Computed values

Calculations on Pt dissolved in Os-Al compound OsAl [#221] (chemical potentials bounded by the elemental phases or spontaneous vacancy formation, competing compounds not considered) with DFT (r2SCAN) (remark: this method missed its lab check; this route is in doubt) yield an equilibrium E_a for Os-vacancy-assisted diffusion from the ground-state site, Os-rich of 4.36 eV, a Q (V_Al mechanism, equilibrium, Os-rich, from the most stable site) of 8.56 eV, a Q (V_Os mechanism, equilibrium, Al-rich, from the most stable site) of 3.48 eV and an equilibrium E_a for Al-vacancy-assisted diffusion from the ground-state site, Al-rich of 11.22 eV.